DFT results

Within rev-vdW-DF2, adsorbed CCHCHC(C)C on Ir(211) is found to have a shortest adsorbate-to-substrate C–Ir bond distance of 1.95 Å, a maximum C-C bond length within the adsorbate of 1.45 Å and a max. C-H bond length (adsorbate) of 1.10 Å.